Simulation summary

- Co4Pd3Ni [Immm]: EAM (force field) lowest zone-center optical phonon frequency (negative if imaginary) 113.1 1/cm
- Sc-Ir-Al compound Sc<sub>2</sub>Ir<sub>2</sub>Al [Immm, orthorhombic]: PET-OMat-S (machine-learned potential) lowest zone-center optical phonon frequency (negative if imaginary) 99.49 1/cm